B3LYP-D4/C-PCM with no outer waters gives aqueous [Cd(CH2N5)2(H2O)4] (distorted octahedral, singlet, ligand bound by 2 ring N; ligand, in any protonation state: 5-aminotetrazolate) a highest harmonic vibrational frequency of 3806 cm⁻¹.
DFT-HSE06 predicts that Al≡O3 in place of •Si≡O3 near the {0001} 4H-SiC–SiO2 interface (4.6 Å inside the amorphous SiO2 layer from interface 1, which it forms with the Si face ((0001)) of 4H-SiC) (remark: one site in one model) has a net spin magnetic moment in charge state 0 of 0.00 μ_B, a shortest bond length of the Al atom, to O, charge state 0 of 1.660 Å and a q_IAO(Al), charge state 0 of 1.43 e.
ωB97M-V//ωB97X-D3(BJ) gives the addition reaction MoOCl3 + BCl3 → Mo(BCl2O)Cl4 in the gas phase (remark: not checked against measurements) an enthalpy of TS 1 of 2 at 298 K relative to the separated reactants, doublet surface of 1.6 kJ mol⁻¹.
r2SCAN on HSE06 geometries predicts that the (B_Ga–Fe_Ga) defect complex in GaN (gallium nitride) (charge 0, spin 5/2, about C1 symmetry, nucleus: B with 4 N at 1.65 to 1.68 Å, part of the defect, 3.12 Å from the atom with the most spin) (remark: in a test radical the isotropic part was over 25% off the all-electron value) has an isotropic component of the boron-11 hyperfine interaction of 1.16 MHz and an axial part b of the boron-11 hyperfine tensor (where A∥ = a + 2b) of 0.83 MHz.
optB88-vdW on rev-vdW-DF2 geometries predicts that an ordered monolayer of the carboxylic acid C3H6O2 (R-COOH → RCOO* + ½ H2, R = ethyl) on bare Ni(111) (5.5 molecules per nm², 2 per cell) (remark: not checked against measurements; uncertain by about 0.2 μB) has a change in the ferromagnetic slab's spin magnetic moment on monolayer formation of 0.2 μB per molecule.
r2SCAN+rVV10 gives pristine rutile SnO2(110) after adsorption of 4.7 HF/nm² (cell area 1.29 nm²) (remark: sensitive to the slab's thickness) a total number of ruptured back bonds in the cell of 0.
r2SCAN+rVV10//rev-vdW-DF2 gives the reaction Ru(CH3C(CH2)CC(CH2)CH3)(dmpd)* → Ru(dmpd)* + CH3C(CH2)CC(CH2)CH3* on Ru(10-11) (dmpd: 2,4-dimethylpentadienyl) (remark: the same calculation in rev-vdW-DF2 missed its lab check; close to its periodic image, so may depend on the cell's size) a forward activation barrier from the adsorbed reactant of 0.58 eV.
PBEsol on HSE06 geometries gives the (Al_Hf–Ta_Hf) defect complex in ferroelectric orthorhombic hafnia (charge +1, spin 1/2, about C1 symmetry, nucleus: Hf with 7 O at 2.02 to 2.46 Å, 2.46 Å from the atom with the most spin) (remark: the electron may be partly the host's own) a Voronoi spin population of the atom of -0.005 electrons.
PBEsol on HSE06 geometries gives the point defect Cr_Ti in rutile titanium dioxide (charge +1, spin 1/2, about C1 symmetry, nucleus: O with 1 Cr at 1.84 Å and 2 Ti at 2.01 to 2.06 Å, 1.84 Å from the atom with the most spin) an a_iso(¹⁷O) of 2.86 MHz, an anisotropic part b of the ¹⁷O hyperfine interaction (A∥ = a_iso + 2b) of -8.39 MHz, a ¹⁷O NQCC of -2.57 MHz and a Voronoi spin population of the atom of 0.015 electrons.
HSE06 on r2SCAN+rVV10 geometries gives polar orthorhombic (Pca21) HfO2 with Sc on 9.38% of the cation sites and V on 9.38% of the cation sites (stress-free, one quasi-random Hf26Sc3V3O64 cell, uniform polarization reversal through the tetragonal structure) (remark: not checked against measurements; the tetragonal structure is distorted) a ferroelectric switching barrier of 49.0 meV per formula unit.
RPBE on rescaled r2SCAN geometries predicts that a free-standing 1.24 nm thick (111) film of TiSi2 in Fddd (with a the shortest axis and c the longest, 20 atomic layers, both faces Si-terminated and cut 0.28 Å above the next Si layer, with 4.4 O atoms/nm² adsorbed in an ordered layer on the top face, 300 K, current along [1-10]) (remark: not checked against measurements; partly reconstructed from the ideal cut) has a width-normalised ballistic conductance for a chemical potential shift of -0.2 eV of 7.39 G₀/nm, a width-normalised ballistic conductance for a chemical potential shift of -0.1 eV of 6.70 G₀/nm, a width-normalised ballistic conductance for a chemical potential shift of +0.1 eV of 5.90 G₀/nm and a width-normalised ballistic conductance for a chemical potential shift of +0.2 eV of 5.05 G₀/nm.
HSE06-D3(BJ)//r2SCAN+rVV10 with a CCSD(T) cluster correction predicts that the etch step (*O)2SiCl2 + Cl2(g) → (*O)SiCl3 + *OCl (Cl2 breaking the Si-O back bond; once the site has reacted with 1 HCl) on α-cristobalite SiO2(101) with 4.9 Cl per nm² (1.63 nm² cell) (remark: r2SCAN+rVV10 missed its lab check on barriers; a lower path may exist) has a barrier height ΔE‡ above the adsorbed pre-reaction complex of 3.23 eV, an energy of the transition state with respect to the infinitely separated reactants of 2.96 eV, a reverse barrier of 1.59 eV and an overall energy barrier (largest rise from any state to a later one) of 3.23 eV.
DFT-HSE06 gives an S atom taking the place of an N dangling-bond atom backed by two Ga and one Al, near the interface of SiO2 deposited on polar-face Al0.25Ga0.75N (d = 1.1 Å into Al0.25Ga0.75N, interface 2: N-polar Al0.25Ga0.75N(000-1)/SiO2) (remark: one site in one model) a net spin magnetic moment in charge state 0 of 0.00 μ_B, a shortest bond length of the S atom, to Ga, charge state 0 of 2.223 Å and a q_IAO(S), charge state 0 of -0.19 e.
TASK on r2SCAN+rVV10 geometries gives a ferroelectric o-phase (Pca21) ZrO2 (111) layer between two grounded Re (0001) contacts (6-cation-plane film, Re (hcp) strained to match, abrupt contacts, single-domain state, P vs. cubic fluorite) (remark: not checked against measurements) an internal electric field along the film normal (positive along the polarization) of -1.7 MV/cm.
RPBE at r2SCAN's lattice predicts that the (B_Si–S_C) defect complex in 4H-silicon carbide in P6_3mc (4H polytype, charge 0, C3v symmetry, atom: the defect's B, with 3 C and 1 S as neighbours) has a largest wavenumber from the one-atom partial Hessian (rest of the lattice frozen) of 693 cm⁻¹.
r2SCAN on HSE06 geometries gives the (Hf_Al–O_N) defect complex in AlN (aluminum nitride) (charge +1, spin 1/2, about C1 symmetry, nucleus: Al with 4 N at 1.88 to 1.90 Å, 5.28 Å from the atom with the most spin) an aluminum-27 nuclear quadrupole coupling eQV_zz/h of -1.76 MHz and a Voronoi spin population of the atom of 0.010 electrons.